First-principles data

Crystal  Space group  Case  Method  Result
WTiNb2O8  Pm  +1% uniaxial strain along [001]  DFT-PBEsol  density of states within about 0.4 eV of the Fermi energy 0.469 states/eV per atom; ΔE vs. the undeformed cell 0.475 meV per atom; uniaxial stress (tension positive) 1.479 GPa
monoclinic Pt₈Ge₃Si₅  Pm, #6  (001) biaxial strain, ε_∥ = +1%, ε_⊥ = 0  DFT-PBEsol  density of states within about 0.4 eV of the Fermi energy 0.259 states/eV per atom; ΔE vs. the undeformed cell 3.604 meV per atom; average in-plane stress (tensile positive) 3.821 GPa
WMoB4  P-3m1  +1.2% biaxial strain in the (0001) plane  DFT-PBEsol  density of states within about 0.4 eV of the Fermi energy 0.283 states/eV per atom; ΔE vs. the undeformed cell 5.291 meV per atom; average in-plane stress (tensile positive) 7.714 GPa
monoclinic PtNiGe  Pm, #6  under biaxial strain of -1.6% in the (010) plane  DFT-PBE  density of states within about 0.4 eV of the Fermi energy 0.318 states/eV per atom; ΔE vs. the undeformed cell 2.350 meV per atom; average in-plane stress (tensile positive) -1.683 GPa
orthorhombic divanadium pentoxide  Pmm2, #25  constrained to the Ta₂O₅ lattice  DFT-PBE  density of states within about 0.4 eV of the Fermi energy 0.223 states/eV per atom
hexagonal Mn₅Si₃  P6₃/mcm, #193  (0001) biaxial strain, ε_∥ = +3%, ε_⊥ = 0  DFT-PBEsol  density of states within about 0.4 eV of the Fermi energy 1.262 states/eV per atom; ΔE vs. the undeformed cell 34.32 meV per atom; average in-plane stress (tensile positive) 16.00 GPa
orthorhombic MoW₂S₉  Cmmm, #65  -  DFT-PBE  density of states within about 0.4 eV of the Fermi energy 0.611 states/eV per atom
trigonal CoAgCu  P3m1, #156  -  DFT-PBEsol  density of states within about 0.4 eV of the Fermi energy 0.845 states/eV per atom; max. atomic spin moment m_s 1.640 μ_B